DFT results

| Compound | Symmetry | System | Functional | Remark | Result |
|---|---|---|---|---|---|
| ScAgHfTe₄ | Imma, No. 74 | - | HSE06 hybrid DFT | - | calculated bandgap energy 0.29 eV |
| Rb2Pt3S4 | Fmmm | - | DFT (PBEsol) | - | maximum first-shell bond length around rubidium 4.477 angstrom |
| AlGa₃N₄ | Pmm2, No. 25 | - | RPA@r2SCAN | - | ΔEf -0.87 eV per atom |
| MgTcF₆ | R3̄, No. 148 | at 10 GPa | r2SCAN meta-GGA | - | cell parameter a 4.637 angstrom; lattice constant c 13.60 angstrom; volumetric mass density 4.649 g/cm³; average distance from each atom to its closest neighbor 1.921 angstrom; shortest Tc–neighbor distance in the first coordination shell 1.920 angstrom; maximum first-shell bond length around technetium 1.920 angstrom |
| Ta₄InC₂As | P6̄m2, No. 187 | - | r2SCAN+SOC | - | calculated bandgap energy 0.00 eV |
| LaYSi₂O₇ | C2/m, No. 12 | C2 order with 67% unlike pairs | SevenNet-l3i5 (machine-learned potential) | - | cell volume per atom 14.1 Å³/atom |
| SrVSbO₆ | P1̄, No. 2 | P-1 order with 67% unlike pairs | PET-OMat-S (machine-learned potential) | - | compression modulus 88 GPa |
| A15 V₃Ni | - | on the lattice of V3Ir | LDA (VWN) | doubtful | max. atomic spin moment ms 0.000 μ_B |